Simulation summary

According to r²SCAN shifted to the HSE06 gap, CsPmSiO₄ (space group No. 11) (remark: 4f levels left out) has a direct optical absorption onset E_onset at 1 μm⁻¹ of 6.46 eV, a calculated onset–gap separation (E_onset − E_gap) of 0.22 eV, a direct optical absorption onset E_onset at 10 μm⁻¹ of 7.23 eV, an optical absorption coefficient for vertical transitions at a wavelength of 589 nm of 0.00 per μm and an ideal PCE at 0.5 μm absorber thickness (direct transitions only) of 0.0 %. According to r2SCAN, NbFeAl (space group No. 38) has a Bader volume averaged over Nb sites of 16.3 Å^3, a Bader volume averaged over Fe sites of 17.4 Å^3 and a Bader volume averaged over Al sites of 9.9 Å^3. According to r²SCAN+U, Mn₂ScInO₆ (space group No. 146) has a B/G ratio of 2.32, a longitudinal wave speed c_L of 7.10 km/s, a v_t of 3.71 km/s, an average sound velocity of 4.15 km/s, a T_D of 553 K and a lower limit of lattice thermal conductivity of 1.6 W/(m·K). At the r²SCAN+rVV10 level, C₅H₂₂B₁₁NSn (space group No. 2) shows a N 2p PDOS per atom integrated over occupied states of 3.4, a mean energy of the filled nitrogen 2p states measured from the valence band edge of -5.63 eV, a H 1s PDOS per atom integrated over occupied states of 0.8, a mean energy of the filled hydrogen 1s states measured from the valence band edge of -3.65 eV, a Sn 5s PDOS per atom integrated over occupied states of 1.0 and a mean energy of the filled tin 5s states measured from the valence band edge of -6.51 eV.